Relaxed structures from a DFT study of Te on As's site at the Ga core of the perfect 60° dislocation in GaAs (F-43m)

They can include metastable forms and reference structures, such as a clean host or a free molecule. Learned potentials proposed many of the starting structures, and made any amorphous part.

The defect in the dipole's cell (As287Ga288Te, charge +1), relaxed in r2SCAN:
576
Lattice="18.9511 -19.7375 -0.8986 22.6495 19.7375 0.508 0 0 16.0337" pbc="T T T"
Ga 25.184 -2.791 -0.198
As 22.957 -3.72 -0.006
Ga 18.324 -2.877 -0.005
Ga 23.177 -6.187 0.127
As 16.093 -3.755 0.085
As 20.65 -16.862 0.211
Ga 23.029 -16.032 0.207
As 23.191 -13.564 0.237
As 25.607 -10.285 0.23
Ga 20.926 -9.459 0.222
As 20.87 -6.995 0.163
As 27.977 -6.949 0.181
Ga 16.266 -6.194 0.224
As 30.382 -3.433 0.156
Ga 16.132 -16.033 0.269
As 16.28 -13.58 0.328
Ga 25.554 -12.779 0.252
Ga 18.584 -12.743 0.266
As 18.623 -10.287 0.267
Ga 27.96 -9.476 0.261
Ga 30.319 -5.999 0.278
Ga 14.072 -9.478 0.387
As 14.012 -7.057 0.392
Ga 11.642 -3.018 0.42
As 11.136 -0.643 0.39
As 11.788 -10.285 0.513
Ga 32.925 -2.728 0.487
Ga 9.475 -6.37 0.623
As 7.162 -7.05 0.727
As 9.47 -3.989 0.747
As 40.435 -0.436 0.665
As 33.515 -0.307 0.738
Ga 35.93 0.453 0.695
As 36.469 2.874 0.839
Ga 5.172 -2.859 0.878
Ga 1.206 0.44 1.049
Ga 32.15 3.981 1.009
Ga 34.452 7.049 0.962
As 5.712 -0.443 1.075
Ga 8.136 0.325 1.069
As 8.823 2.739 1.139
As 29.908 3.134 1.145
As 32.138 6.367 1.062
As 11.316 5.996 1.249
Ga 27.564 7.079 1.242
Ga 29.816 10.282 1.166
Ga 11.355 3.443 1.264
Ga 13.65 6.919 1.326
As 13.659 9.444 1.274
As 27.524 9.497 1.259
Ga 16.004 10.272 1.349
Ga 25.334 13.588 1.342
Ga 25.446 3.748 1.415
As 18.403 6.155 1.407
As 25.315 6.19 1.355
Ga 20.708 6.986 1.404
As 20.669 9.446 1.377
Ga 22.974 10.282 1.353
As 23.029 12.737 1.382
As 16.069 12.761 1.354
Ga 18.431 13.559 1.398
As 25.505 16.039 1.421
As 14.441 -0.545 1.541
As 16.247 2.836 1.461
As 23.208 2.871 1.506
Ga 18.547 3.69 1.49
As 18.631 16.022 1.459
Ga 21.006 16.865 1.467
As 21.347 -0.431 1.748
Ga 16.666 0.388 1.666
Ga 23.593 0.436 1.735
As 28.295 -0.332 1.786
As 19.508 -3.718 2.023
Te 26.609 -3.655 2.046
Ga 21.771 -2.863 1.984
Ga 14.927 -2.929 2.071
Ga 29.177 -2.662 2.14
Ga 30.288 0.943 2.074
Ga 19.542 -16.027 2.224
Ga 22.038 -12.748 2.242
As 22.084 -10.282 2.23
Ga 24.412 -9.489 2.227
As 17.42 -7.014 2.228
As 24.364 -7.007 2.163
Ga 26.731 -6.364 2.201
Ga 19.695 -6.173 2.16
As 17.206 -16.883 2.26
As 19.71 -13.569 2.264
Ga 15.187 -12.727 2.347
As 29.122 -10.329 2.295
Ga 17.485 -9.461 2.277
As 31.489 -6.891 2.308
As 15.202 -10.293 2.376
Ga 12.87 -6.264 2.414
As 12.746 -3.852 2.402
Ga 10.642 -9.519 2.541
Ga 33.869 -6.119 2.456
As 34.032 -3.634 2.507
As 10.614 -7.122 2.6
Ga 36.47 -2.858 2.571
As 36.982 -0.428 2.688
Ga 39.365 0.422 2.679
Ga 6.075 -6.209 2.756
Ga 8.46 -3.097 2.793
Ga 32.589 0.739 2.789
As 6.159 -3.778 2.857
Ga 35.474 3.796 2.863
As 35.545 6.216 2.945
As 2.276 -0.417 3.048
As 33.182 3.094 2.981
As 9.05 -0.731 3.096
Ga 4.653 0.432 3.077
As 5.208 2.86 3.108
Ga 7.654 3.612 3.138
Ga 31.001 7.12 3.09
As 30.967 9.52 3.148
Ga 28.762 3.915 3.169
As 7.761 6.105 3.163
As 28.72 6.319 3.23
Ga 10.14 6.876 3.234
As 12.665 2.702 3.306
As 24.113 9.457 3.349
Ga 12.491 10.309 3.26
Ga 26.395 10.307 3.28
As 26.427 12.741 3.329
Ga 13.14 0.231 3.422
As 26.6 2.917 3.425
Ga 14.983 3.635 3.422
As 14.877 6.122 3.354
As 21.881 6.166 3.413
Ga 17.203 6.968 3.398
Ga 24.161 7.01 3.363
As 17.18 9.445 3.362
Ga 19.509 10.266 3.381
As 19.574 12.731 3.4
Ga 21.904 13.565 3.396
Ga 24.437 16.888 3.441
As 19.76 2.863 3.521
Ga 22.031 3.713 3.495
As 22.102 16.022 3.462
As 17.89 -0.444 3.718
Ga 20.144 0.419 3.717
Ga 27.055 0.507 3.744
As 24.817 -0.393 3.794
As 22.97 -3.719 4.028
Ga 18.324 -2.877 4.006
As 16.093 -3.756 4.093
As 20.65 -16.862 4.22
Ga 23.029 -16.032 4.217
As 23.19 -13.565 4.246
As 25.606 -10.286 4.243
Ga 20.926 -9.459 4.234
As 20.87 -6.996 4.172
Ga 16.266 -6.195 4.232
Ga 23.176 -6.186 4.165
As 30.382 -3.428 4.237
Ga 25.213 -2.801 4.191
Ga 16.133 -16.033 4.278
As 16.28 -13.58 4.337
Ga 25.554 -12.78 4.262
Ga 18.584 -12.743 4.276
As 18.623 -10.287 4.277
Ga 27.96 -9.48 4.293
As 27.979 -6.954 4.252
Ga 30.323 -6.001 4.281
Ga 14.071 -9.479 4.396
As 14.011 -7.058 4.4
Ga 11.641 -3.018 4.428
As 11.136 -0.643 4.398
As 11.787 -10.287 4.521
Ga 32.927 -2.724 4.515
Ga 9.475 -6.37 4.631
As 7.163 -7.05 4.736
As 40.434 -0.436 4.674
As 33.52 -0.305 4.75
Ga 35.933 0.453 4.705
As 9.469 -3.989 4.755
As 36.47 2.874 4.848
Ga 5.171 -2.859 4.886
Ga 32.145 3.975 5.017
Ga 34.449 7.046 4.971
As 5.712 -0.443 5.084
Ga 8.136 0.325 5.077
Ga 1.206 0.44 5.058
As 8.824 2.739 5.148
As 32.135 6.362 5.07
As 29.908 3.113 5.151
Ga 29.816 10.282 5.174
Ga 11.355 3.443 5.273
As 11.316 5.996 5.259
Ga 13.65 6.919 5.335
Ga 27.563 7.08 5.252
As 13.659 9.443 5.285
As 27.523 9.498 5.268
Ga 25.444 3.749 5.424
As 18.402 6.156 5.416
As 25.315 6.192 5.363
Ga 20.708 6.987 5.413
As 20.669 9.447 5.386
Ga 16.004 10.271 5.358
Ga 22.974 10.282 5.361
As 23.029 12.738 5.391
As 16.069 12.761 5.365
Ga 18.431 13.559 5.407
Ga 25.334 13.588 5.35
As 25.505 16.039 5.43
As 14.441 -0.546 5.549
As 16.247 2.836 5.469
As 23.205 2.877 5.517
Ga 18.547 3.691 5.5
As 18.63 16.022 5.47
Ga 21.006 16.865 5.477
Ga 16.666 0.388 5.675
As 21.355 -0.435 5.759
As 28.278 -0.344 5.795
Ga 23.601 0.446 5.758
As 19.499 -3.719 6.036
Ga 21.764 -2.876 6.009
As 26.606 -3.656 6.101
Ga 14.926 -2.929 6.08
Ga 28.954 -2.747 6.143
Ga 30.282 0.912 6.079
Ga 19.543 -16.025 6.232
As 22.092 -10.273 6.239
Ga 24.421 -9.467 6.237
As 17.418 -7.016 6.236
As 24.383 -6.986 6.179
Ga 19.693 -6.173 6.17
Ga 26.702 -6.147 6.207
As 17.207 -16.882 6.27
As 19.713 -13.566 6.273
Ga 22.041 -12.74 6.251
As 29.125 -10.333 6.314
Ga 17.484 -9.462 6.286
As 31.481 -6.886 6.323
Ga 15.186 -12.728 6.356
As 15.2 -10.295 6.385
Ga 12.87 -6.264 6.422
As 12.746 -3.852 6.41
Ga 10.641 -9.52 6.549
Ga 33.863 -6.121 6.465
As 34.033 -3.636 6.525
As 10.614 -7.123 6.608
Ga 36.47 -2.858 6.583
As 36.981 -0.428 6.698
Ga 39.364 0.423 6.688
Ga 6.075 -6.208 6.764
Ga 8.46 -3.098 6.801
Ga 32.584 0.738 6.797
As 6.158 -3.778 6.865
Ga 35.471 3.794 6.873
As 33.178 3.092 6.99
As 35.544 6.214 6.953
As 9.049 -0.731 7.104
As 2.276 -0.417 7.056
Ga 4.654 0.432 7.086
As 5.208 2.86 7.117
Ga 7.654 3.612 7.147
Ga 31 7.118 7.098
Ga 28.764 3.907 7.174
As 7.761 6.105 7.173
As 28.721 6.313 7.236
Ga 10.141 6.875 7.246
As 30.966 9.518 7.156
As 12.665 2.702 7.315
Ga 12.491 10.314 7.269
Ga 26.395 10.307 7.288
As 26.427 12.741 7.338
Ga 13.139 0.231 7.431
As 26.598 2.921 7.433
Ga 14.982 3.636 7.43
As 14.876 6.123 7.363
As 21.88 6.168 7.422
Ga 17.203 6.968 7.406
Ga 24.16 7.011 7.371
As 17.179 9.446 7.371
As 24.113 9.458 7.357
Ga 19.509 10.266 7.39
As 19.574 12.731 7.409
Ga 21.904 13.565 7.405
As 19.76 2.863 7.529
Ga 22.03 3.715 7.505
As 22.102 16.022 7.471
Ga 24.437 16.888 7.45
As 17.89 -0.444 7.727
Ga 20.146 0.418 7.721
Ga 27.037 0.509 7.743
As 24.818 -0.425 7.791
As 23.005 -3.707 8.029
Ga 18.32 -2.877 8.017
Ga 25.305 -2.861 8.049
As 16.09 -3.756 8.103
As 20.651 -16.861 8.228
Ga 23.03 -16.03 8.225
Ga 20.926 -9.456 8.241
As 20.869 -6.994 8.181
As 27.958 -6.921 8.227
Ga 16.265 -6.195 8.241
Ga 23.171 -6.172 8.164
As 30.338 -3.43 8.209
Ga 16.131 -16.034 8.287
As 16.279 -13.58 8.345
As 23.192 -13.562 8.254
Ga 25.555 -12.774 8.27
Ga 18.583 -12.743 8.284
As 18.624 -10.287 8.285
As 25.607 -10.28 8.251
Ga 27.951 -9.447 8.29
Ga 30.299 -5.988 8.292
Ga 14.07 -9.48 8.404
As 14.01 -7.058 8.409
Ga 11.64 -3.019 8.435
As 11.135 -0.643 8.406
As 11.787 -10.288 8.53
Ga 32.89 -2.728 8.515
Ga 9.475 -6.371 8.64
As 7.162 -7.05 8.744
As 40.435 -0.436 8.683
Ga 35.925 0.451 8.713
As 9.469 -3.989 8.763
As 33.51 -0.311 8.758
Ga 5.172 -2.859 8.895
As 36.467 2.872 8.857
Ga 32.142 3.974 9.026
Ga 34.448 7.046 8.979
As 5.712 -0.443 9.092
Ga 8.136 0.326 9.086
Ga 1.206 0.441 9.067
As 32.134 6.361 9.078
As 8.824 2.739 9.157
As 29.906 3.111 9.16
Ga 29.816 10.281 9.182
Ga 11.355 3.443 9.282
As 11.316 5.996 9.27
Ga 13.649 6.921 9.344
Ga 27.564 7.078 9.258
As 13.658 9.445 9.294
As 27.524 9.496 9.275
Ga 25.441 3.751 9.43
As 18.402 6.156 9.424
As 25.314 6.193 9.371
Ga 20.707 6.989 9.42
As 20.669 9.448 9.394
Ga 16.003 10.272 9.367
Ga 22.974 10.282 9.369
As 23.03 12.738 9.399
As 16.067 12.761 9.374
Ga 18.429 13.558 9.416
Ga 25.334 13.588 9.359
As 25.506 16.039 9.438
As 16.247 2.837 9.477
As 23.206 2.869 9.52
Ga 18.546 3.691 9.506
As 18.631 16.022 9.48
Ga 21.006 16.865 9.486
As 14.44 -0.545 9.557
Ga 16.665 0.389 9.682
Ga 23.606 0.432 9.746
As 21.354 -0.436 9.764
As 28.275 -0.351 9.792
As 19.509 -3.717 10.039
Ga 21.779 -2.876 9.999
As 26.602 -3.657 10.073
Ga 14.922 -2.93 10.087
Ga 28.946 -2.762 10.138
Ga 30.274 0.908 10.087
Ga 19.543 -16.024 10.24
As 22.093 -10.271 10.247
Ga 24.42 -9.458 10.242
As 17.417 -7.015 10.245
As 24.386 -6.979 10.178
Ga 19.691 -6.171 10.176
Ga 26.71 -6.139 10.204
As 17.206 -16.882 10.277
As 19.713 -13.565 10.28
Ga 22.042 -12.738 10.259
As 29.119 -10.32 10.311
Ga 17.484 -9.461 10.294
As 31.476 -6.884 10.325
Ga 15.185 -12.728 10.364
As 15.2 -10.295 10.393
Ga 12.869 -6.264 10.431
As 12.743 -3.852 10.419
Ga 33.857 -6.119 10.472
As 34.02 -3.634 10.524
Ga 10.641 -9.52 10.557
As 10.614 -7.123 10.617
Ga 36.462 -2.858 10.588
As 36.978 -0.429 10.705
Ga 39.362 0.423 10.696
Ga 6.075 -6.209 10.773
Ga 8.46 -3.098 10.81
Ga 32.577 0.736 10.806
As 6.159 -3.778 10.874
Ga 35.469 3.793 10.88
As 33.176 3.09 10.999
As 35.543 6.214 10.962
As 9.05 -0.731 11.113
As 2.276 -0.417 11.065
Ga 4.654 0.433 11.095
As 5.208 2.861 11.125
Ga 31 7.119 11.106
Ga 7.655 3.614 11.155
Ga 28.764 3.909 11.18
As 7.761 6.108 11.18
As 28.721 6.314 11.244
As 30.966 9.518 11.164
As 12.666 2.701 11.323
Ga 10.139 6.884 11.251
Ga 12.487 10.319 11.276
Ga 26.395 10.307 11.296
As 26.427 12.741 11.346
Ga 13.14 0.231 11.439
As 26.598 2.922 11.439
Ga 14.982 3.636 11.438
As 14.877 6.123 11.371
As 21.88 6.169 11.428
Ga 17.203 6.968 11.414
Ga 24.161 7.011 11.379
As 17.18 9.445 11.379
As 24.114 9.458 11.366
Ga 19.509 10.266 11.399
As 19.574 12.73 11.417
Ga 21.905 13.564 11.413
As 19.76 2.864 11.535
Ga 22.03 3.717 11.503
As 22.104 16.021 11.479
Ga 24.439 16.888 11.458
As 17.889 -0.443 11.733
Ga 20.144 0.419 11.722
Ga 27.036 0.509 11.733
As 24.816 -0.423 11.789
As 23.003 -3.707 12.03
Ga 18.318 -2.877 12.015
Ga 25.303 -2.861 12.008
As 16.089 -3.756 12.108
As 20.65 -16.861 12.236
Ga 23.029 -16.03 12.233
Ga 20.926 -9.456 12.247
As 20.869 -6.994 12.187
As 27.958 -6.921 12.231
Ga 16.265 -6.195 12.248
Ga 23.17 -6.172 12.159
As 30.338 -3.431 12.211
Ga 16.131 -16.034 12.295
As 23.192 -13.562 12.262
Ga 25.554 -12.774 12.277
Ga 18.583 -12.742 12.292
As 18.624 -10.287 12.293
As 25.607 -10.28 12.255
Ga 27.951 -9.447 12.295
Ga 30.3 -5.989 12.297
As 16.279 -13.58 12.353
Ga 14.071 -9.48 12.413
As 14.011 -7.058 12.417
Ga 11.641 -3.018 12.445
As 11.136 -0.643 12.415
As 11.787 -10.287 12.538
Ga 32.89 -2.729 12.521
Ga 9.475 -6.37 12.648
As 40.434 -0.436 12.691
Ga 35.926 0.451 12.72
As 7.163 -7.05 12.752
As 9.469 -3.989 12.772
As 33.512 -0.311 12.764
Ga 5.172 -2.859 12.903
As 36.467 2.872 12.864
Ga 32.143 3.975 13.034
Ga 34.449 7.046 12.987
As 5.712 -0.443 13.1
Ga 8.136 0.326 13.094
Ga 1.206 0.441 13.074
As 32.135 6.362 13.087
As 8.824 2.739 13.164
As 29.906 3.115 13.167
Ga 29.816 10.282 13.191
Ga 11.355 3.443 13.288
As 11.316 5.996 13.273
Ga 27.565 7.079 13.266
As 13.658 9.446 13.299
As 27.524 9.497 13.284
Ga 25.446 3.75 13.437
As 18.403 6.156 13.432
As 25.316 6.193 13.38
Ga 13.649 6.921 13.351
Ga 20.708 6.987 13.429
As 20.669 9.446 13.403
Ga 16.003 10.272 13.374
Ga 22.974 10.282 13.378
As 23.03 12.737 13.407
As 16.067 12.761 13.379
Ga 18.429 13.559 13.423
Ga 25.334 13.588 13.367
As 25.506 16.039 13.447
As 16.248 2.837 13.486
As 23.204 2.883 13.523
Ga 18.547 3.692 13.514
As 18.632 16.022 13.483
Ga 21.006 16.865 13.492
As 14.441 -0.545 13.566
Ga 16.665 0.388 13.689
Ga 23.596 0.454 13.729
As 21.352 -0.432 13.768
As 28.278 -0.346 13.79
As 19.495 -3.719 14.041
As 26.605 -3.66 14.044
Ga 21.756 -2.874 13.984
Ga 14.927 -2.929 14.096
Ga 28.952 -2.748 14.134
Ga 30.28 0.912 14.089
Ga 19.543 -16.025 14.249
Ga 24.421 -9.467 14.249
As 24.382 -6.986 14.178
Ga 19.693 -6.173 14.182
Ga 26.701 -6.148 14.203
As 17.207 -16.882 14.285
As 19.712 -13.566 14.289
Ga 22.041 -12.74 14.267
As 22.092 -10.273 14.254
As 29.125 -10.332 14.31
Ga 17.484 -9.461 14.302
As 17.418 -7.015 14.253
As 31.48 -6.885 14.33
Ga 15.186 -12.728 14.372
As 15.201 -10.294 14.401
Ga 12.87 -6.264 14.439
As 12.746 -3.852 14.428
Ga 33.862 -6.121 14.479
As 34.036 -3.637 14.523
Ga 10.642 -9.519 14.565
As 10.614 -7.122 14.625
Ga 36.471 -2.858 14.593
As 36.98 -0.428 14.713
Ga 39.363 0.423 14.704
Ga 6.075 -6.209 14.781
Ga 8.46 -3.097 14.819
Ga 32.582 0.737 14.811
As 6.159 -3.778 14.882
Ga 35.47 3.794 14.888
As 33.177 3.092 15.006
As 35.544 6.215 14.97
As 9.05 -0.731 15.121
As 2.276 -0.417 15.072
Ga 4.654 0.432 15.102
As 5.208 2.86 15.133
Ga 31.001 7.12 15.114
Ga 7.654 3.613 15.163
Ga 28.766 3.913 15.187
As 7.761 6.106 15.186
As 30.967 9.52 15.173
As 12.665 2.702 15.331
As 28.721 6.317 15.253
Ga 10.141 6.876 15.256
Ga 12.49 10.316 15.283
Ga 26.395 10.307 15.305
Ga 13.14 0.231 15.448
Ga 14.982 3.636 15.447
As 14.877 6.123 15.379
As 21.881 6.166 15.439
Ga 17.203 6.968 15.423
Ga 24.161 7.01 15.388
As 17.179 9.446 15.387
As 24.114 9.457 15.375
Ga 19.509 10.266 15.407
As 19.574 12.73 15.424
As 26.427 12.741 15.355
Ga 21.904 13.565 15.421
As 19.76 2.865 15.544
As 26.602 2.921 15.451
Ga 22.031 3.712 15.518
As 22.102 16.022 15.486
Ga 24.438 16.888 15.466
As 17.89 -0.444 15.742
Ga 20.143 0.421 15.729
Ga 27.057 0.508 15.737
As 24.808 -0.367 15.784
